DFT results

[OFR2] cubic Ru7Al (Fm-3m): formation energy = 0.03 eV per atom
[DFT (r2SCAN)] orthorhombic Ba2CuP2 (Cmc21): formation energy = -0.91 eV per atom
[SevenNet-0 (machine-learned potential)] tetragonal NbNi8 (I4/mmm): formation energy = -0.14 eV per atom
[SevenNet-0 (machine-learned potential)] tetragonal V8Ge (I4/mmm): formation energy = -0.10 eV per atom
[r2SCAN+D3(BJ)] monoclinic ReW2S6 (Cm): formation energy = -0.77 eV per atom
[SCAN] orthorhombic BaCa2Al (Cmcm) (remark: doubtful: it includes the strain energy of another functional's geometry): formation energy = -0.11 eV per atom
[MACE-MPA-0 (machine-learned potential)] orthorhombic NbRh2Al6 (Fmmm): formation energy = -0.56 eV per atom
[hybrid DFT (HSE06)] HgBiSb (C2/m) (remark: doubtful: it includes the strain energy of another functional's geometry): formation energy = 0.06 eV per atom
[DFT (PBEsol)] monoclinic Ag3In2 (C2/m): formation energy = 0.03 eV per atom
[rev-vdW-DF2] trigonal Ti3SSe3Te2 (P3m1): formation energy = -1.06 eV per atom
[DFT (PBEsol)] tetragonal ErFeGa5 (P4/mmm): formation energy = -0.44 eV per atom
[r2SCAN-L] rhombohedral Al4SnSe8 (R3m) (remark: doubtful: it includes the strain energy of another functional's geometry): formation energy = -0.78 eV per atom
[MACE-MPA-0 (machine-learned potential)] tetragonal SrNbNO2 (P4/mmm): formation energy = -2.26 eV per atom
[r2SCAN+rVV10] Ti3CoPt2Si3 (P3m1) (remark: doubtful: it includes the strain energy of another functional's geometry): formation energy = -0.46 eV per atom
[DFT (r2SCAN)] Zr2Fe2Cu (C2/c): formation energy = 0.14 eV per atom
[DFT-LDA] monoclinic AgHg2GaSe3S (Cm) (remark: doubtful: it includes the strain energy of another functional's geometry): formation energy = -0.32 eV per atom